According to a thermal average over PBEsol's bands (fitted to HSE06's), calcite-type LuBO3 has an electron conductivity mass m*c from the HSE06 band structure of 0.476 mₑ.

According to a thermal average over PBEsol's bands (fitted to HSE06's), BaZnO2 (#152) has an electron conductivity mass m*c from the HSE06 band structure of 0.398 mₑ.

According to a thermal average over PBEsol's bands (fitted to HSE06's, with spin-orbit coupling), ZnBeTe2 (I-42d) (carriers: electrons) has an electron conductivity mass m*c from the HSE06 band structure of 0.390 mₑ.

At the a thermal average over PBEsol's bands (fitted to HSE06's) level, GaGeO3 (#162) shows an electron conductivity mass m*c from the HSE06 band structure of 0.304 mₑ.

According to a thermal average over PBEsol's bands (fitted to HSE06's), BaS3 (#113) has an electron conductivity mass m*c from the HSE06 band structure of 0.738 mₑ.

At the a thermal average over PBEsol's bands (fitted to HSE06's) level, Zn2Al2S5 (#4) shows an electron conductivity mass m*c from the HSE06 band structure of 0.292 mₑ.

According to a thermal average over PBEsol's bands (fitted to HSE06's), MgCdZn2S4 (#121) has an electron conductivity mass m*c from the HSE06 band structure of 0.227 mₑ.

According to a thermal average over PBEsol's bands (fitted to HSE06's, with spin-orbit coupling), Sr2GeSe2S2 (#40) has an electron conductivity mass m*c from the HSE06 band structure of 0.544 mₑ and a valence-band conductivity effective mass based on HSE06 bands of 1.386 mₑ.

According to a thermal average over PBEsol's bands (fitted to HSE06's), orthorhombic perovskite NdInO3 has an electron conductivity mass m*c from the HSE06 band structure of 0.397 mₑ.

According to a thermal average over PBEsol's bands (fitted to HSE06's), LiErCl4 (#13) has an electron conductivity mass m*c from the HSE06 band structure of 1.566 mₑ.

At the a thermal average over PBEsol's bands (fitted to HSE06's) level, Zn2SeS (#115) shows an electron conductivity mass m*c from the HSE06 band structure of 0.178 mₑ.